First-principles data

At the r2SCAN+rVV10 level, a freestanding HfO2 membrane with (211) faces and 4 cation layers, derived from the antipolar orthorhombic Pbca polymorph (indexing cell: 10.0 × 5.2 × 5.0 Å, adsorbates: none) (remark: not checked against measurements) shows a surface stress fxx (x along the 7.25 Å cell edge, tensile > 0) of 4.00 N/m, a surface stress τ transverse to the 7.25 Å unit-cell edge (τ > 0 tensile) of 4.06 N/m and a surface shear stress magnitude along the 7.25 Å cell vector of 0.14 N/m.